Q: What does r²SCAN give for rhombohedral Sn₂Hg₂S₃Te [No. 160]?
A: The calculated band-gap energy is 0.3 eV.